binary-encounter-Bethe (BEB) theory on G0W0 levels//ωB97X-D3(BJ) gives gaseous MoCl6 (name: molybdenum hexachloride) (remark: not checked against measurements) a rate coefficient for ionization by electron impact (Maxwell–Boltzmann distribution, k_BT_e = 2 eV) of 5.1e-16 m³/s, a rate coefficient for ionization by electron impact (Maxwell–Boltzmann distribution, k_BT_e = 3 eV) of 4.9e-15 m³/s, a rate coefficient for ionization by electron impact (Maxwell–Boltzmann distribution, k_BT_e = 5 eV) of 3.5e-14 m³/s and a rate coefficient for ionization by electron impact (Maxwell–Boltzmann distribution, k_BT_e = 10 eV) of 1.9e-13 m³/s.
binary-encounter-Bethe (BEB) theory on G0W0 levels//ωB97X-D3(BJ) gives gaseous ZrCpMe3 (name: (cyclopentadienyl)trimethylzirconium) (remark: not checked against measurements) a rate coefficient for ionization by electron impact (Maxwell–Boltzmann distribution, k_BT_e = 2 eV) of 1.1e-15 m³/s, a rate coefficient for ionization by electron impact (Maxwell–Boltzmann distribution, k_BT_e = 3 eV) of 7.6e-15 m³/s, a rate coefficient for ionization by electron impact (Maxwell–Boltzmann distribution, k_BT_e = 5 eV) of 4.4e-14 m³/s and a rate coefficient for ionization by electron impact (Maxwell–Boltzmann distribution, k_BT_e = 10 eV) of 2.1e-13 m³/s.
binary-encounter-Bethe (BEB) theory on G0W0 levels//ωB97X-D3(BJ) predicts that gaseous RhH(PF3)4 (name: hydridotetrakis(trifluorophosphine)rhodium) (remark: not checked against measurements) has a rate coefficient for ionization by electron impact (Maxwell–Boltzmann distribution, k_BT_e = 2 eV) of 3.6e-16 m³/s, a rate coefficient for ionization by electron impact (Maxwell–Boltzmann distribution, k_BT_e = 3 eV) of 3.1e-15 m³/s, a rate coefficient for ionization by electron impact (Maxwell–Boltzmann distribution, k_BT_e = 5 eV) of 2.3e-14 m³/s and a rate coefficient for ionization by electron impact (Maxwell–Boltzmann distribution, k_BT_e = 10 eV) of 1.4e-13 m³/s.
binary-encounter-Bethe (BEB) theory on G0W0 levels//ωB97X-D3(BJ) predicts that gaseous GeH2(OMe) (name: dihydrido(methoxo)germanium) (remark: not checked against measurements) has a rate coefficient for ionization by electron impact (Maxwell–Boltzmann distribution, k_BT_e = 2 eV) of 3.1e-16 m³/s, a rate coefficient for ionization by electron impact (Maxwell–Boltzmann distribution, k_BT_e = 3 eV) of 2.2e-15 m³/s, a rate coefficient for ionization by electron impact (Maxwell–Boltzmann distribution, k_BT_e = 5 eV) of 1.3e-14 m³/s and a rate coefficient for ionization by electron impact (Maxwell–Boltzmann distribution, k_BT_e = 10 eV) of 6.7e-14 m³/s.
binary-encounter-Bethe (BEB) theory on G0W0 levels//ωB97X-D3(BJ) predicts that gaseous PGMEA (name: 1-methoxy-2-propyl acetate) (remark: not checked against measurements) has a rate coefficient for ionization by electron impact (Maxwell–Boltzmann distribution, k_BT_e = 2 eV) of 2.7e-16 m³/s, a rate coefficient for ionization by electron impact (Maxwell–Boltzmann distribution, k_BT_e = 3 eV) of 2.7e-15 m³/s, a rate coefficient for ionization by electron impact (Maxwell–Boltzmann distribution, k_BT_e = 5 eV) of 2.1e-14 m³/s and a rate coefficient for ionization by electron impact (Maxwell–Boltzmann distribution, k_BT_e = 10 eV) of 1.2e-13 m³/s.
binary-encounter-Bethe (BEB) theory on Hartree-Fock orbitals with an ωB97M-V threshold predicts that gaseous MgCp2(NH3) (name: amminebis(cyclopentadienyl)magnesium) (remark: not checked against measurements) has a rate coefficient for ionization by electron impact (Maxwell–Boltzmann distribution, k_BT_e = 2 eV) of 2e-15 m³/s, a rate coefficient for ionization by electron impact (Maxwell–Boltzmann distribution, k_BT_e = 3 eV) of 1.1e-14 m³/s, a rate coefficient for ionization by electron impact (Maxwell–Boltzmann distribution, k_BT_e = 5 eV) of 5.2e-14 m³/s and a rate coefficient for ionization by electron impact (Maxwell–Boltzmann distribution, k_BT_e = 10 eV) of 2.2e-13 m³/s.
binary-encounter-Bethe (BEB) theory on G0W0 levels//ωB97X-D3(BJ) gives gaseous HOCO (name: hydroxyformyl radical) (remark: not checked against measurements) a rate coefficient for ionization by electron impact (Maxwell–Boltzmann distribution, k_BT_e = 2 eV) of 5.2e-17 m³/s, a rate coefficient for ionization by electron impact (Maxwell–Boltzmann distribution, k_BT_e = 3 eV) of 5.1e-16 m³/s, a rate coefficient for ionization by electron impact (Maxwell–Boltzmann distribution, k_BT_e = 5 eV) of 4e-15 m³/s and a rate coefficient for ionization by electron impact (Maxwell–Boltzmann distribution, k_BT_e = 10 eV) of 2.6e-14 m³/s.
binary-encounter-Bethe (BEB) theory on Hartree-Fock orbitals with an ωB97M-V threshold predicts that gaseous FeBr2(CO) (name: dibromo(carbonyl)iron) (remark: not checked against measurements; its ionization threshold is unsure) has a rate coefficient for ionization by electron impact (Maxwell–Boltzmann distribution, k_BT_e = 2 eV) of 3.7e-16 m³/s, a rate coefficient for ionization by electron impact (Maxwell–Boltzmann distribution, k_BT_e = 3 eV) of 3.1e-15 m³/s and a rate coefficient for ionization by electron impact (Maxwell–Boltzmann distribution, k_BT_e = 5 eV) of 2e-14 m³/s.
binary-encounter-Bethe (BEB) theory on G0W0 levels//ωB97X-D3(BJ) predicts that gaseous TaF5(PH3) (name: pentafluoro(phosphine)tantalum) (remark: not checked against measurements) has a rate coefficient for ionization by electron impact (Maxwell–Boltzmann distribution, k_BT_e = 2 eV) of 6.4e-17 m³/s, a rate coefficient for ionization by electron impact (Maxwell–Boltzmann distribution, k_BT_e = 3 eV) of 9.1e-16 m³/s, a rate coefficient for ionization by electron impact (Maxwell–Boltzmann distribution, k_BT_e = 5 eV) of 9.2e-15 m³/s and a rate coefficient for ionization by electron impact (Maxwell–Boltzmann distribution, k_BT_e = 10 eV) of 6.6e-14 m³/s.
binary-encounter-Bethe (BEB) theory on Hartree-Fock orbitals with an ωB97M-V threshold predicts that gaseous Rh(allyl)(CO)2 (name: (allyl)dicarbonylrhodium) (remark: not checked against measurements) has a rate coefficient for ionization by electron impact (Maxwell–Boltzmann distribution, k_BT_e = 2 eV) of 6e-16 m³/s, a rate coefficient for ionization by electron impact (Maxwell–Boltzmann distribution, k_BT_e = 3 eV) of 4e-15 m³/s and a rate coefficient for ionization by electron impact (Maxwell–Boltzmann distribution, k_BT_e = 5 eV) of 2.3e-14 m³/s.
binary-encounter-Bethe (BEB) theory on G0W0 levels//ωB97X-D3(BJ) predicts that gaseous Fe(O2CH) (name: (formato)iron) (remark: not checked against measurements; a ground state's spin is unsure) has a rate coefficient for ionization by electron impact (Maxwell–Boltzmann distribution, k_BT_e = 2 eV) of 4.4e-16 m³/s, a rate coefficient for ionization by electron impact (Maxwell–Boltzmann distribution, k_BT_e = 3 eV) of 2.5e-15 m³/s, a rate coefficient for ionization by electron impact (Maxwell–Boltzmann distribution, k_BT_e = 5 eV) of 1.3e-14 m³/s and a rate coefficient for ionization by electron impact (Maxwell–Boltzmann distribution, k_BT_e = 10 eV) of 6e-14 m³/s.
binary-encounter-Bethe (BEB) theory on G0W0 levels//ωB97X-D3(BJ) gives gaseous TaF4(OiPr) (name: tetrafluoro(isopropoxo)tantalum) (remark: not checked against measurements) a rate coefficient for ionization by electron impact (Maxwell–Boltzmann distribution, k_BT_e = 2 eV) of 9.6e-17 m³/s, a rate coefficient for ionization by electron impact (Maxwell–Boltzmann distribution, k_BT_e = 3 eV) of 1.3e-15 m³/s, a rate coefficient for ionization by electron impact (Maxwell–Boltzmann distribution, k_BT_e = 5 eV) of 1.3e-14 m³/s and a rate coefficient for ionization by electron impact (Maxwell–Boltzmann distribution, k_BT_e = 10 eV) of 9e-14 m³/s.
binary-encounter-Bethe (BEB) theory on G0W0 levels//ωB97X-D3(BJ) gives gaseous MnEt(CO)4 (name: tetracarbonyl(ethyl)manganese) (remark: not checked against measurements) a rate coefficient for ionization by electron impact (Maxwell–Boltzmann distribution, k_BT_e = 2 eV) of 6.4e-16 m³/s, a rate coefficient for ionization by electron impact (Maxwell–Boltzmann distribution, k_BT_e = 3 eV) of 4.2e-15 m³/s, a rate coefficient for ionization by electron impact (Maxwell–Boltzmann distribution, k_BT_e = 5 eV) of 2.5e-14 m³/s and a rate coefficient for ionization by electron impact (Maxwell–Boltzmann distribution, k_BT_e = 10 eV) of 1.3e-13 m³/s.
binary-encounter-Bethe (BEB) theory on G0W0 levels//ωB97X-D3(BJ) gives gaseous VCl3(SMe) (name: trichloro(methanethiolato)vanadium) (remark: not checked against measurements) a rate coefficient for ionization by electron impact (Maxwell–Boltzmann distribution, k_BT_e = 2 eV) of 4.4e-16 m³/s, a rate coefficient for ionization by electron impact (Maxwell–Boltzmann distribution, k_BT_e = 3 eV) of 4e-15 m³/s, a rate coefficient for ionization by electron impact (Maxwell–Boltzmann distribution, k_BT_e = 5 eV) of 2.8e-14 m³/s and a rate coefficient for ionization by electron impact (Maxwell–Boltzmann distribution, k_BT_e = 10 eV) of 1.5e-13 m³/s.
binary-encounter-Bethe (BEB) theory on Hartree-Fock orbitals with an ωB97M-V threshold predicts that gaseous Zr(SiH3)(NMe2)3 (name: tris(dimethylamido)(silyl)zirconium) (remark: not checked against measurements) has a rate coefficient for ionization by electron impact (Maxwell–Boltzmann distribution, k_BT_e = 2 eV) of 1.2e-15 m³/s, a rate coefficient for ionization by electron impact (Maxwell–Boltzmann distribution, k_BT_e = 3 eV) of 8.1e-15 m³/s, a rate coefficient for ionization by electron impact (Maxwell–Boltzmann distribution, k_BT_e = 5 eV) of 4.7e-14 m³/s and a rate coefficient for ionization by electron impact (Maxwell–Boltzmann distribution, k_BT_e = 10 eV) of 2.3e-13 m³/s.
binary-encounter-Bethe (BEB) theory on Hartree-Fock orbitals with an ωB97M-V threshold predicts that gaseous CoH2 (name: cobalt dihydride) (remark: not checked against measurements; its ionization threshold is unsure) has a rate coefficient for ionization by electron impact (Maxwell–Boltzmann distribution, k_BT_e = 2 eV) of 1.8e-16 m³/s.
binary-encounter-Bethe (BEB) theory on G0W0 levels//ωB97X-D3(BJ) gives gaseous Ti(NMe2)2(OH) (name: bis(dimethylamido)(hydroxo)titanium) (remark: not checked against measurements) a rate coefficient for ionization by electron impact (Maxwell–Boltzmann distribution, k_BT_e = 2 eV) of 1.1e-15 m³/s, a rate coefficient for ionization by electron impact (Maxwell–Boltzmann distribution, k_BT_e = 3 eV) of 6.8e-15 m³/s, a rate coefficient for ionization by electron impact (Maxwell–Boltzmann distribution, k_BT_e = 5 eV) of 3.7e-14 m³/s and a rate coefficient for ionization by electron impact (Maxwell–Boltzmann distribution, k_BT_e = 10 eV) of 1.7e-13 m³/s.
binary-encounter-Bethe (BEB) theory on G0W0 levels//ωB97X-D3(BJ) gives gaseous Ir(OH) (name: hydroxoiridium) (remark: not checked against measurements) a rate coefficient for ionization by electron impact (Maxwell–Boltzmann distribution, k_BT_e = 2 eV) of 6.1e-16 m³/s, a rate coefficient for ionization by electron impact (Maxwell–Boltzmann distribution, k_BT_e = 3 eV) of 3.8e-15 m³/s, a rate coefficient for ionization by electron impact (Maxwell–Boltzmann distribution, k_BT_e = 5 eV) of 2e-14 m³/s and a rate coefficient for ionization by electron impact (Maxwell–Boltzmann distribution, k_BT_e = 10 eV) of 8.2e-14 m³/s.
binary-encounter-Bethe (BEB) theory on G0W0 levels//ωB97X-D3(BJ) predicts that gaseous NiF(dmap) (name: (1-dimethylamino-2-propoxo)fluoronickel) (remark: not checked against measurements) has a rate coefficient for ionization by electron impact (Maxwell–Boltzmann distribution, k_BT_e = 2 eV) of 3.5e-16 m³/s, a rate coefficient for ionization by electron impact (Maxwell–Boltzmann distribution, k_BT_e = 3 eV) of 3.1e-15 m³/s, a rate coefficient for ionization by electron impact (Maxwell–Boltzmann distribution, k_BT_e = 5 eV) of 2.2e-14 m³/s and a rate coefficient for ionization by electron impact (Maxwell–Boltzmann distribution, k_BT_e = 10 eV) of 1.3e-13 m³/s.
binary-encounter-Bethe (BEB) theory on G0W0 levels//ωB97X-D3(BJ) gives gaseous BMe2(NC4H8) (name: dimethyl(pyrrolidino)borane) (remark: not checked against measurements) a rate coefficient for ionization by electron impact (Maxwell–Boltzmann distribution, k_BT_e = 2 eV) of 4.6e-16 m³/s, a rate coefficient for ionization by electron impact (Maxwell–Boltzmann distribution, k_BT_e = 3 eV) of 3.9e-15 m³/s, a rate coefficient for ionization by electron impact (Maxwell–Boltzmann distribution, k_BT_e = 5 eV) of 2.7e-14 m³/s and a rate coefficient for ionization by electron impact (Maxwell–Boltzmann distribution, k_BT_e = 10 eV) of 1.5e-13 m³/s.
binary-encounter-Bethe (BEB) theory on G0W0 levels//ωB97X-D3(BJ) gives gaseous Se(iPr) (name: isopropylselenium) (remark: not checked against measurements) a rate coefficient for ionization by electron impact (Maxwell–Boltzmann distribution, k_BT_e = 2 eV) of 5.7e-16 m³/s, a rate coefficient for ionization by electron impact (Maxwell–Boltzmann distribution, k_BT_e = 3 eV) of 3.9e-15 m³/s, a rate coefficient for ionization by electron impact (Maxwell–Boltzmann distribution, k_BT_e = 5 eV) of 2.2e-14 m³/s and a rate coefficient for ionization by electron impact (Maxwell–Boltzmann distribution, k_BT_e = 10 eV) of 1e-13 m³/s.
binary-encounter-Bethe (BEB) theory on G0W0 levels//ωB97X-D3(BJ) gives gaseous FeCl(CO) (name: carbonylchloroiron) (remark: not checked against measurements) a rate coefficient for ionization by electron impact (Maxwell–Boltzmann distribution, k_BT_e = 2 eV) of 3e-16 m³/s, a rate coefficient for ionization by electron impact (Maxwell–Boltzmann distribution, k_BT_e = 3 eV) of 2.3e-15 m³/s, a rate coefficient for ionization by electron impact (Maxwell–Boltzmann distribution, k_BT_e = 5 eV) of 1.4e-14 m³/s and a rate coefficient for ionization by electron impact (Maxwell–Boltzmann distribution, k_BT_e = 10 eV) of 6.8e-14 m³/s.
binary-encounter-Bethe (BEB) theory on G0W0 levels//ωB97X-D3(BJ) gives gaseous Zn(dmae) (name: (2-dimethylaminoethoxo)zinc) (remark: not checked against measurements) a rate coefficient for ionization by electron impact (Maxwell–Boltzmann distribution, k_BT_e = 2 eV) of 9.1e-16 m³/s, a rate coefficient for ionization by electron impact (Maxwell–Boltzmann distribution, k_BT_e = 3 eV) of 5.2e-15 m³/s, a rate coefficient for ionization by electron impact (Maxwell–Boltzmann distribution, k_BT_e = 5 eV) of 2.7e-14 m³/s and a rate coefficient for ionization by electron impact (Maxwell–Boltzmann distribution, k_BT_e = 10 eV) of 1.3e-13 m³/s.
binary-encounter-Bethe (BEB) theory on G0W0 levels//ωB97X-D3(BJ) gives gaseous SnMe3 (name: trimethyltin) (remark: not checked against measurements) a rate coefficient for ionization by electron impact (Maxwell–Boltzmann distribution, k_BT_e = 2 eV) of 7.7e-16 m³/s, a rate coefficient for ionization by electron impact (Maxwell–Boltzmann distribution, k_BT_e = 3 eV) of 4.7e-15 m³/s, a rate coefficient for ionization by electron impact (Maxwell–Boltzmann distribution, k_BT_e = 5 eV) of 2.6e-14 m³/s and a rate coefficient for ionization by electron impact (Maxwell–Boltzmann distribution, k_BT_e = 10 eV) of 1.2e-13 m³/s.
binary-encounter-Bethe (BEB) theory on G0W0 levels//ωB97X-D3(BJ) gives gaseous Mg(CF3)2 (name: bis(trifluoromethyl)magnesium) (remark: not checked against measurements) a rate coefficient for ionization by electron impact (Maxwell–Boltzmann distribution, k_BT_e = 2 eV) of 8.1e-17 m³/s, a rate coefficient for ionization by electron impact (Maxwell–Boltzmann distribution, k_BT_e = 3 eV) of 9.2e-16 m³/s, a rate coefficient for ionization by electron impact (Maxwell–Boltzmann distribution, k_BT_e = 5 eV) of 8.2e-15 m³/s and a rate coefficient for ionization by electron impact (Maxwell–Boltzmann distribution, k_BT_e = 10 eV) of 5.8e-14 m³/s.
binary-encounter-Bethe (BEB) theory on G0W0 levels//ωB97X-D3(BJ) predicts that gaseous C2H5Br (name: bromoethane) (remark: not checked against measurements) has a rate coefficient for ionization by electron impact (Maxwell–Boltzmann distribution, k_BT_e = 2 eV) of 2.7e-16 m³/s, a rate coefficient for ionization by electron impact (Maxwell–Boltzmann distribution, k_BT_e = 3 eV) of 2.3e-15 m³/s, a rate coefficient for ionization by electron impact (Maxwell–Boltzmann distribution, k_BT_e = 5 eV) of 1.5e-14 m³/s and a rate coefficient for ionization by electron impact (Maxwell–Boltzmann distribution, k_BT_e = 10 eV) of 7.6e-14 m³/s.
binary-encounter-Bethe (BEB) theory on G0W0 levels//ωB97X-D3(BJ) gives gaseous NiO (name: nickel monoxide) (remark: not checked against measurements) a rate coefficient for ionization by electron impact (Maxwell–Boltzmann distribution, k_BT_e = 2 eV) of 2e-16 m³/s, a rate coefficient for ionization by electron impact (Maxwell–Boltzmann distribution, k_BT_e = 3 eV) of 1.5e-15 m³/s, a rate coefficient for ionization by electron impact (Maxwell–Boltzmann distribution, k_BT_e = 5 eV) of 8.4e-15 m³/s and a rate coefficient for ionization by electron impact (Maxwell–Boltzmann distribution, k_BT_e = 10 eV) of 3.9e-14 m³/s.
binary-encounter-Bethe (BEB) theory on G0W0 levels//ωB97X-D3(BJ) predicts that gaseous SiH2(OiPr) (name: dihydrido(isopropoxo)silicon) (remark: not checked against measurements) has a rate coefficient for ionization by electron impact (Maxwell–Boltzmann distribution, k_BT_e = 2 eV) of 4e-16 m³/s, a rate coefficient for ionization by electron impact (Maxwell–Boltzmann distribution, k_BT_e = 3 eV) of 3e-15 m³/s, a rate coefficient for ionization by electron impact (Maxwell–Boltzmann distribution, k_BT_e = 5 eV) of 1.9e-14 m³/s and a rate coefficient for ionization by electron impact (Maxwell–Boltzmann distribution, k_BT_e = 10 eV) of 9.9e-14 m³/s.
binary-encounter-Bethe (BEB) theory on G0W0 levels//ωB97X-D3(BJ) predicts that gaseous Nb(NtBu)(OH) (name: (tert-butylimido)(hydroxo)niobium) (remark: not checked against measurements; a ground state's spin is unsure) has a rate coefficient for ionization by electron impact (Maxwell–Boltzmann distribution, k_BT_e = 2 eV) of 1.5e-15 m³/s, a rate coefficient for ionization by electron impact (Maxwell–Boltzmann distribution, k_BT_e = 3 eV) of 8.3e-15 m³/s, a rate coefficient for ionization by electron impact (Maxwell–Boltzmann distribution, k_BT_e = 5 eV) of 4.1e-14 m³/s and a rate coefficient for ionization by electron impact (Maxwell–Boltzmann distribution, k_BT_e = 10 eV) of 1.8e-13 m³/s.
binary-encounter-Bethe (BEB) theory on G0W0 levels//ωB97X-D3(BJ) predicts that gaseous YMeCl2 (name: dichloro(methyl)yttrium) (remark: not checked against measurements) has a rate coefficient for ionization by electron impact (Maxwell–Boltzmann distribution, k_BT_e = 2 eV) of 4.2e-16 m³/s, a rate coefficient for ionization by electron impact (Maxwell–Boltzmann distribution, k_BT_e = 3 eV) of 3.6e-15 m³/s, a rate coefficient for ionization by electron impact (Maxwell–Boltzmann distribution, k_BT_e = 5 eV) of 2.3e-14 m³/s and a rate coefficient for ionization by electron impact (Maxwell–Boltzmann distribution, k_BT_e = 10 eV) of 1.1e-13 m³/s.
binary-encounter-Bethe (BEB) theory on Hartree-Fock orbitals with an ωB97M-V threshold predicts that gaseous Sb(SiMe3)Cl2 (name: dichloro(trimethylsilyl)antimony) (remark: not checked against measurements) has a rate coefficient for ionization by electron impact (Maxwell–Boltzmann distribution, k_BT_e = 2 eV) of 6.7e-16 m³/s, a rate coefficient for ionization by electron impact (Maxwell–Boltzmann distribution, k_BT_e = 3 eV) of 5e-15 m³/s, a rate coefficient for ionization by electron impact (Maxwell–Boltzmann distribution, k_BT_e = 5 eV) of 3.2e-14 m³/s and a rate coefficient for ionization by electron impact (Maxwell–Boltzmann distribution, k_BT_e = 10 eV) of 1.6e-13 m³/s.
binary-encounter-Bethe (BEB) theory on Hartree-Fock orbitals with an ωB97M-V threshold predicts that gaseous TiCl3(hfac) (name: trichloro(hexafluoroacetylacetonato)titanium) (remark: not checked against measurements) has a rate coefficient for ionization by electron impact (Maxwell–Boltzmann distribution, k_BT_e = 2 eV) of 2.1e-16 m³/s, a rate coefficient for ionization by electron impact (Maxwell–Boltzmann distribution, k_BT_e = 3 eV) of 2.3e-15 m³/s, a rate coefficient for ionization by electron impact (Maxwell–Boltzmann distribution, k_BT_e = 5 eV) of 2e-14 m³/s and a rate coefficient for ionization by electron impact (Maxwell–Boltzmann distribution, k_BT_e = 10 eV) of 1.3e-13 m³/s.